[SevenNet-0+D3(BJ) (machine-learned potential)] PbMn2Br6 (C2/m), atomically thin sheet, 1 layer thick: cleavage energy = 0.19 J/m2
[r2SCAN+rVV10] silicon monotelluride (P-3m1), atomically thin sheet, 4L (remark: doubtful): cleavage energy = 0.29 J/m2
[HSE06+D3] vanadium(IV) oxyfluoride (Imm2), atomically thin sheet, 2L: cleavage energy = 0.23 J/m2
[rVV10] MnSbTe (P3m1), atomically thin sheet, 1 layer thick: cleavage energy = 0.71 J/m2
[rVV10] ZrSn2Se6 (P-31m), atomically thin sheet, 2L (remark: doubtful: the cells may differ in a second way, such as a distortion that only some of them made, so their differences needn't come from the stated change): cleavage energy = 0.35 J/m2
[PET-MAD-S 1.6+D3(BJ) (machine-learned potential)] Ag2TeCl6 (R-3), atomically thin sheet, 1 layer thick (remark: doubtful): cleavage energy = 0.21 J/m2
[rVV10] MoReS3Te (Pmn21), atomically thin sheet, 2L: cleavage energy = 0.53 J/m2
[r2SCAN+D3(BJ)] ordered Hf0.6Zr0.4Se2 (C2/m), atomically thin sheet, 1 layer thick: cleavage energy = 0.35 J/m2
[SevenNet-l3i5+D3(BJ) (machine-learned potential)] ZrPt4S5Se5 (Cm), atomically thin sheet, 2L: cleavage energy = 0.51 J/m2
[MACE-MPA-0+D3(BJ) (machine-learned potential)] HoSI (Pmmn), sheet, 1 layer: cleavage energy = 0.19 J/m2
[vdW-DF-C09] CaC12 (P6/mmm), sheet, 3 layers: cleavage energy = 0.74 J/m2
[HSE06+D3] KSnFBr2 (P21/m), atomically thin sheet, 2L: cleavage energy = 0.17 J/m2